Relaxed structures from a DFT study of RuCp2 adsorbed on fluorinated MgO(111), with 13.1 bridging F per nm²

They can include metastable forms and reference structures, such as a clean host or a free molecule. Learned potentials proposed many of the starting structures, and made any amorphous part.

A slab (C10F24H10Mg36O24Ru), relaxed in r2SCAN+rVV10 with the first 24 atoms held:
105
Lattice="10.2758 0 0 -5.1379 8.8991 0 0 0 28" pbc="T T F"
F 3.424 0.003 5
F 8.561 0.003 5
F 0.855 1.486 5
F 5.992 1.486 5
F -1.715 2.969 5
F 3.424 2.969 5
F 0.855 4.452 5
F 5.992 4.452 5
F -1.714 5.936 5
F 3.424 5.936 5
F -4.283 7.419 5
F 0.855 7.419 5
Mg -0.002 0.003 5.961
Mg 5.136 0.003 5.961
Mg 2.567 1.486 5.961
Mg 7.705 1.486 5.961
Mg -0.002 2.969 5.961
Mg 5.136 2.969 5.961
Mg -2.571 4.452 5.961
Mg 2.567 4.452 5.961
Mg -0.002 5.936 5.961
Mg 5.136 5.936 5.961
Mg -2.571 7.419 5.961
Mg 2.567 7.419 5.961
O 1.71 0.002 7.176
O 6.849 0.003 7.177
O -0.858 1.486 7.177
O 4.28 1.486 7.177
O 1.711 2.969 7.177
O 6.849 2.969 7.176
O -0.858 4.452 7.177
O 4.28 4.452 7.177
O -3.427 5.935 7.177
O 1.71 5.936 7.176
O -0.858 7.419 7.177
O 4.28 7.419 7.177
Mg 3.423 0.004 8.388
Mg 8.561 0.003 8.387
Mg 0.855 1.486 8.389
Mg 5.992 1.487 8.388
Mg -1.714 2.969 8.387
Mg 3.423 2.969 8.392
Mg 0.855 4.452 8.388
Mg 5.992 4.452 8.389
Mg -1.714 5.936 8.387
Mg 3.423 5.935 8.389
Mg -4.284 7.419 8.387
Mg 0.854 7.419 8.387
O 5.136 0.002 9.601
O 10.273 0.002 9.6
O 2.565 1.482 9.598
O 7.706 1.486 9.6
O -0.003 2.969 9.601
O 5.141 2.969 9.598
O -2.57 4.453 9.6
O 2.565 4.456 9.598
O -0.003 5.937 9.599
O 5.137 5.936 9.601
O -2.571 7.418 9.6
O 2.567 7.42 9.599
Mg 1.712 0.004 10.815
Mg 6.85 0.001 10.813
Mg 4.281 1.483 10.819
Mg 9.416 1.486 10.813
Mg 1.708 2.969 10.822
Mg 6.847 2.969 10.815
Mg -0.861 4.452 10.813
Mg 4.281 4.455 10.823
Mg -3.426 5.937 10.812
Mg 1.711 5.934 10.814
Mg -0.857 7.417 10.813
Mg 4.281 7.421 10.812
F 3.424 2.967 11.738
F 8.561 0.003 11.779
F 0.849 1.482 11.778
F 5.997 1.483 11.779
F 8.561 2.969 11.78
F 0.847 4.457 11.776
F 6 4.455 11.778
F -1.715 5.936 11.779
F 3.423 5.945 11.776
F -4.283 7.419 11.78
F 0.855 7.417 11.78
F -1.714 8.896 11.779
C 2.71 4.211 14.54
H 4.818 4.971 14.514
H 2.125 5.116 14.481
H 1.152 2.603 14.598
C 4.504 2.755 14.63
C 2.195 2.88 14.602
C 4.137 4.134 14.557
H 3.244 0.903 14.703
C 3.303 1.979 14.658
H 5.51 2.366 14.65
Ru 3.353 3.283 16.401
C 2.66 4.385 18.147
H 4.755 5.178 18.129
H 2.061 5.281 18.099
H 1.128 2.754 18.221
C 2.166 3.047 18.212
C 4.476 2.958 18.238
C 4.088 4.331 18.163
H 3.246 1.088 18.328
C 3.288 2.164 18.268
H 5.488 2.586 18.271

A slab (C10F24H10Mg36O24Ru), relaxed in r2SCAN+rVV10 with the first 24 atoms held:
105
Lattice="10.2758 0 0 -5.1379 8.8991 0 0 0 28" pbc="T T F"
F 3.424 0.003 5
F 8.561 0.003 5
F 0.855 1.486 5
F 5.992 1.486 5
F -1.715 2.969 5
F 3.424 2.969 5
F 0.855 4.452 5
F 5.992 4.452 5
F -1.714 5.936 5
F 3.424 5.936 5
F -4.283 7.419 5
F 0.855 7.419 5
Mg -0.002 0.003 5.961
Mg 5.136 0.003 5.961
Mg 2.567 1.486 5.961
Mg 7.705 1.486 5.961
Mg -0.002 2.969 5.961
Mg 5.136 2.969 5.961
Mg -2.571 4.452 5.961
Mg 2.567 4.452 5.961
Mg -0.002 5.936 5.961
Mg 5.136 5.936 5.961
Mg -2.571 7.419 5.961
Mg 2.567 7.419 5.961
O 1.711 0.003 7.177
O 6.849 0.003 7.177
O -0.858 1.486 7.177
O 4.279 1.485 7.176
O 1.711 2.969 7.177
O 6.849 2.969 7.177
O -0.857 4.452 7.176
O 4.28 4.452 7.177
O -3.427 5.935 7.177
O 1.711 5.935 7.177
O -0.858 7.418 7.177
O 4.279 7.419 7.176
Mg 3.424 0.002 8.387
Mg 8.562 0.003 8.387
Mg 0.855 1.486 8.387
Mg 5.992 1.487 8.389
Mg -1.715 2.97 8.389
Mg 3.425 2.969 8.389
Mg 0.855 4.452 8.387
Mg 5.993 4.452 8.393
Mg -1.715 5.935 8.388
Mg 3.425 5.935 8.388
Mg 0.854 7.418 8.387
Mg 5.992 7.418 8.388
O -0.002 0.003 9.6
O 5.136 0.001 9.599
O 2.567 1.485 9.6
O 7.706 1.485 9.601
O 0 2.969 9.599
O 5.134 2.965 9.599
O -2.566 4.452 9.599
O 2.567 4.452 9.601
O -0.001 5.935 9.6
O 5.134 5.939 9.598
O -2.57 7.419 9.601
O 2.567 7.419 9.6
Mg 1.712 0.003 10.813
Mg 6.85 0 10.812
Mg -0.856 1.484 10.811
Mg 4.28 1.487 10.814
Mg 1.709 2.969 10.813
Mg 6.85 2.966 10.826
Mg -0.859 4.452 10.814
Mg 4.277 4.452 10.82
Mg -3.425 5.937 10.82
Mg 1.71 5.935 10.813
Mg -0.857 7.42 10.813
Mg 4.281 7.417 10.816
F 5.991 4.455 11.741
F 3.424 0.003 11.78
F 8.562 0.002 11.78
F 0.855 1.485 11.779
F 5.992 1.475 11.775
F -1.704 2.965 11.775
F 3.418 2.965 11.778
F 0.854 4.452 11.78
F -1.708 5.939 11.778
F 3.419 5.938 11.78
F -4.283 7.424 11.78
F 0.855 7.418 11.779
H 7.345 2.216 14.409
H 4.657 2.415 14.527
C 6.78 3.131 14.503
H -1.903 4.707 14.545
C 5.356 3.236 14.567
C 7.325 4.45 14.576
C 5.021 4.621 14.679
H 4.023 5.029 14.739
C 6.237 5.371 14.685
H 6.32 6.446 14.75
Ru 6.216 4.031 16.402
H 7.487 1.947 18.009
H 4.801 2.153 18.137
C 6.924 2.864 18.098
C 5.502 2.973 18.166
C 7.472 4.181 18.174
H -1.755 4.434 18.154
C 5.17 4.357 18.284
C 6.388 5.104 18.289
H 4.175 4.766 18.362
H 6.473 6.176 18.372

A slab (C10F24H10Mg36O24Ru), relaxed in r2SCAN+rVV10 with the first 24 atoms held:
105
Lattice="10.2758 0 0 -5.1379 8.8991 0 0 0 28" pbc="T T F"
F 3.424 0.003 5
F 8.561 0.003 5
F 0.855 1.486 5
F 5.992 1.486 5
F -1.715 2.969 5
F 3.424 2.969 5
F 0.855 4.452 5
F 5.992 4.452 5
F -1.714 5.936 5
F 3.424 5.936 5
F -4.283 7.419 5
F 0.855 7.419 5
Mg -0.002 0.003 5.961
Mg 5.136 0.003 5.961
Mg 2.567 1.486 5.961
Mg 7.705 1.486 5.961
Mg -0.002 2.969 5.961
Mg 5.136 2.969 5.961
Mg -2.571 4.452 5.961
Mg 2.567 4.452 5.961
Mg -0.002 5.936 5.961
Mg 5.136 5.936 5.961
Mg -2.571 7.419 5.961
Mg 2.567 7.419 5.961
O 1.711 0.002 7.176
O 6.849 0.003 7.177
O -0.858 1.486 7.177
O 4.28 1.486 7.177
O 1.711 2.969 7.177
O 6.849 2.969 7.177
O -0.858 4.452 7.177
O 4.28 4.452 7.177
O -3.427 5.935 7.177
O 1.711 5.935 7.177
O -0.858 7.418 7.177
O 4.28 7.418 7.177
Mg 3.424 0.002 8.388
Mg 8.561 0.002 8.388
Mg 0.855 1.485 8.388
Mg 5.993 1.485 8.388
Mg -1.714 2.969 8.389
Mg 3.424 2.969 8.388
Mg 0.855 4.452 8.388
Mg 5.993 4.452 8.389
Mg -1.714 5.935 8.388
Mg 3.424 5.935 8.388
Mg -4.283 7.418 8.388
Mg 0.855 7.418 8.389
O -0.001 0.001 9.598
O 5.137 0.002 9.6
O 2.568 1.484 9.598
O 7.705 1.486 9.6
O -0.002 2.969 9.6
O 5.137 2.969 9.599
O -2.57 4.451 9.601
O 2.567 4.452 9.6
O -0.001 5.934 9.601
O 5.137 5.935 9.6
O -2.57 7.418 9.601
O 2.567 7.418 9.6
Mg 1.711 0.003 10.816
Mg 6.849 0.002 10.819
Mg -0.856 1.485 10.813
Mg 4.282 1.486 10.811
Mg 1.71 2.966 10.814
Mg 6.848 2.968 10.817
Mg -0.857 4.452 10.817
Mg 4.281 4.452 10.818
Mg -3.426 5.933 10.815
Mg 1.712 5.935 10.816
Mg -0.857 7.417 10.815
Mg 4.278 7.417 10.812
F 3.426 0.002 11.775
F 8.564 0.002 11.772
F 0.855 1.485 11.772
F 5.991 1.486 11.776
F -1.714 2.968 11.778
F 3.423 2.967 11.77
F 0.857 4.451 11.779
F 5.994 4.452 11.776
F -1.714 5.935 11.777
F 3.424 5.935 11.777
F 0.854 7.417 11.776
F 5.992 7.417 11.775
H 3.213 1.222 13.893
H 5.172 8.359 13.879
H 8.993 1.823 14.005
H 1.905 3.589 14.015
C 9.329 1.232 14.843
C 2.916 1.742 14.79
C 4.884 8.883 14.777
C 2.223 2.99 14.854
Ru 1.004 1.446 15.792
C 3.15 1.297 16.127
C 5.131 8.443 16.113
C 9.148 1.563 16.221
C 2.03 3.316 16.232
H 3.659 0.389 16.412
H 5.63 7.53 16.397
H 8.652 2.443 16.601
H 1.543 4.201 16.61
C 9.728 0.52 17.006
C 2.603 2.27 17.018
H 9.75 0.474 18.083
H 2.624 2.225 18.096

A slab (C10F24H10Mg36O24Ru), relaxed in r2SCAN+rVV10 with the first 24 atoms held:
105
Lattice="10.2758 0 0 -5.1379 8.8991 0 0 0 28" pbc="T T F"
F 3.424 0.003 5
F 8.561 0.003 5
F 0.855 1.486 5
F 5.992 1.486 5
F -1.715 2.969 5
F 3.424 2.969 5
F 0.855 4.452 5
F 5.992 4.452 5
F -1.714 5.936 5
F 3.424 5.936 5
F -4.283 7.419 5
F 0.855 7.419 5
Mg -0.002 0.003 5.961
Mg 5.136 0.003 5.961
Mg 2.567 1.486 5.961
Mg 7.705 1.486 5.961
Mg -0.002 2.969 5.961
Mg 5.136 2.969 5.961
Mg -2.571 4.452 5.961
Mg 2.567 4.452 5.961
Mg -0.002 5.936 5.961
Mg 5.136 5.936 5.961
Mg -2.571 7.419 5.961
Mg 2.567 7.419 5.961
O 1.71 0.003 7.177
O 6.848 0.002 7.177
O -0.858 1.486 7.177
O 4.28 1.486 7.177
O 1.711 2.969 7.177
O 6.848 2.969 7.176
O -0.858 4.452 7.176
O 4.28 4.452 7.177
O -3.427 5.936 7.176
O 1.711 5.936 7.177
O -0.858 7.419 7.177
O 4.28 7.419 7.177
Mg 3.423 0.004 8.389
Mg 8.561 0.002 8.389
Mg 0.855 1.486 8.389
Mg 5.992 1.486 8.389
Mg -1.714 2.969 8.388
Mg 3.424 2.969 8.389
Mg 0.854 4.453 8.388
Mg 5.992 4.452 8.386
Mg -1.714 5.936 8.387
Mg 3.423 5.936 8.389
Mg -4.284 7.42 8.388
Mg 0.855 7.419 8.389
O -0.002 0.003 9.601
O 5.137 0.003 9.602
O 2.567 1.486 9.601
O 7.704 1.485 9.598
O -0.001 2.97 9.598
O 5.136 2.969 9.601
O 2.567 4.453 9.6
O 7.704 4.453 9.596
O -0.001 5.935 9.599
O 5.135 5.936 9.599
O -2.571 7.42 9.597
O 2.567 7.418 9.602
Mg 1.711 0.002 10.82
Mg 6.848 0.002 10.819
Mg 4.28 1.486 10.819
Mg 9.417 1.484 10.813
Mg 1.712 2.97 10.813
Mg 6.848 2.972 10.812
Mg -0.858 4.452 10.816
Mg 4.28 4.453 10.817
Mg 1.711 5.935 10.817
Mg 6.848 5.936 10.807
Mg -0.859 7.421 10.812
Mg 4.279 7.419 10.82
F 3.425 0.003 11.776
F 8.56 0.004 11.776
F 0.855 1.489 11.775
F 5.995 1.489 11.78
F 3.423 2.97 11.777
F 8.561 2.967 11.764
F 0.854 4.451 11.779
F 5.994 4.455 11.776
F -1.717 5.937 11.762
F 3.423 5.935 11.778
F -4.282 7.415 11.776
F 0.851 7.416 11.78
H -0.127 2.501 13.889
H 7.473 2.092 13.974
H -3.252 5.726 13.972
H -0.575 6.125 14.023
C 8.131 2.191 14.822
C -0.732 2.405 14.777
C -2.632 5.791 14.852
C -1.219 6.002 14.879
Ru -1.674 4.08 15.804
C -0.251 2.463 16.121
C 7.741 2.116 16.194
C -3.089 5.687 16.201
C -0.804 6.027 16.245
H 0.775 2.608 16.42
H 6.165 5.534 16.513
H 6.738 1.955 16.558
H 0.205 6.174 16.597
C 8.91 2.285 16.996
C -1.959 5.833 17.062
H 8.947 2.276 18.075
H -1.976 5.806 18.141

A slab (C10F24H10Mg36O24Ru), relaxed in r2SCAN+rVV10 with the first 24 atoms held:
105
Lattice="10.2758 0 0 -5.1379 8.8991 0 0 0 28" pbc="T T F"
F 3.424 0.003 5
F 8.561 0.003 5
F 0.855 1.486 5
F 5.992 1.486 5
F -1.715 2.969 5
F 3.424 2.969 5
F 0.855 4.452 5
F 5.992 4.452 5
F -1.714 5.936 5
F 3.424 5.936 5
F -4.283 7.419 5
F 0.855 7.419 5
Mg -0.002 0.003 5.961
Mg 5.136 0.003 5.961
Mg 2.567 1.486 5.961
Mg 7.705 1.486 5.961
Mg -0.002 2.969 5.961
Mg 5.136 2.969 5.961
Mg -2.571 4.452 5.961
Mg 2.567 4.452 5.961
Mg -0.002 5.936 5.961
Mg 5.136 5.936 5.961
Mg -2.571 7.419 5.961
Mg 2.567 7.419 5.961
O 1.711 0.003 7.182
O 6.846 0.013 7.17
O -0.855 1.491 7.183
O 4.282 1.482 7.182
O 1.707 2.959 7.173
O 6.849 2.969 7.182
O -0.865 4.445 7.173
O 4.288 4.45 7.172
O 1.71 5.935 7.179
O 6.844 5.935 7.182
O -0.865 7.425 7.173
O 4.29 7.421 7.17
Mg 8.568 0.015 8.362
Mg 0.863 1.494 8.383
Mg 6.001 1.478 8.378
Mg -1.711 2.98 8.383
Mg 3.427 2.958 8.364
Mg 5.982 4.449 8.377
Mg 0.88 4.497 8.439
Mg -1.726 5.933 8.364
Mg 3.37 5.936 8.434
Mg 0.881 7.373 8.435
Mg 5.981 7.422 8.378
Mg -1.713 8.892 8.378
O 2.618 7.508 9.544
O 0.01 0.023 9.615
O 2.579 1.466 9.617
O 7.716 1.506 9.616
O 5.147 2.948 9.615
O 0.006 2.983 9.626
O 2.615 4.363 9.553
O 7.681 4.452 9.617
O -0.103 5.933 9.554
O 5.122 5.936 9.614
O -2.595 7.418 9.615
O 0.006 8.89 9.615
Mg 4.238 4.457 10.735
Mg -0.834 7.386 10.736
Mg 4.235 7.419 10.742
Mg 1.734 8.863 10.743
Mg 1.711 0.001 10.81
Mg -0.854 1.493 10.814
Mg 4.285 1.474 10.803
Mg 1.725 3.009 10.758
Mg 6.847 2.968 10.81
Mg -0.832 4.484 10.756
Mg 6.834 5.934 10.802
F 6.007 1.449 11.799
F 0.874 1.512 11.796
F -1.702 3 11.795
F 3.418 2.987 11.819
F 5.949 4.455 11.794
F -1.698 5.938 11.816
F 5.952 7.413 11.799
F -1.692 8.866 11.795
F 3.412 8.88 11.819
F 3.455 5.941 11.889
F 0.84 7.452 11.893
F 0.831 4.414 11.955
Mg 1.713 5.944 12.636
H 3.233 4.132 13.611
H -0.61 6.27 13.588
H 4.393 6.566 13.993
H 0.799 8.554 14.034
C 3.26 4.699 14.533
C -0.152 6.576 14.52
C 3.911 5.963 14.748
C 0.549 7.805 14.771
Ru 1.809 6.109 15.437
C 2.823 4.205 15.797
C -0.343 5.911 15.768
H -0.849 4.968 15.906
H 2.312 3.269 15.962
C 3.869 6.239 16.142
C 0.786 7.889 16.17
H 4.271 7.117 16.623
H 1.297 8.694 16.675
C 3.203 5.153 16.791
C 0.232 6.725 16.787
H 3.007 5.073 17.849
H 0.26 6.493 17.841
